1. cubic VRh [Pm-3m]: HSE06 hybrid DFT (remark: doubtful: the cell is unstable against strain in DFT) bulk modulus 187 GPa
2. tetragonal Ti2MoAl [P4/mmm]: GGA-PBEsol bulk modulus 146 GPa
3. Cs2PbH4 [I4/mmm]: PBEsol+SOC bulk modulus 18 GPa
4. hexagonal Zr3Co2In3 [P-62m]: MACE-MPA-0 (machine-learned potential) bulk modulus 110 GPa
5. trigonal RbLi5Bi2 [P3m1]: SG4 bulk modulus 17 GPa
6. orthorhombic Ca2CdO3 [Immm]: MACE-MPA-0 (machine-learned potential) bulk modulus 106 GPa
7. monoclinic Al3GaO6 [Cm]: PET-OMAD-S (machine-learned potential) bulk modulus 179 GPa
8. tetragonal HfRu2B2 [I4/mmm]: HSE06 hybrid DFT bulk modulus 115 GPa
9. Ba2SrSc [P4mm]: GGA-PBEsol bulk modulus 14 GPa
10. rhombohedral Li3VS3Se [R3m]: MACE-MPA-0 (machine-learned potential) bulk modulus 12 GPa
11. α-cristobalite GeO2: r2SCAN meta-GGA bulk modulus 17 GPa; vs lab value: GeO2 (rutile structure, P42/mnm): bulk modulus 257.6 GPa (298 K, adiabatic)
12. tetragonal MgNbGa2 [P4/mmm]: MACE-MPA-0 (machine-learned potential) bulk modulus 99 GPa
13. monoclinic SrZn2PbTeSe3 [Pm]: PET-OMAD-S (machine-learned potential) bulk modulus 42 GPa
14. rhombohedral MgCd3SSe3 [R3m]: GGA-PBEsol bulk modulus 53 GPa
15. CoAgCu3 [R3m]: GGA-PBEsol bulk modulus 163 GPa
16. HfTaNbAu [I4/mmm]: PET-OMat-S (machine-learned potential) bulk modulus 153 GPa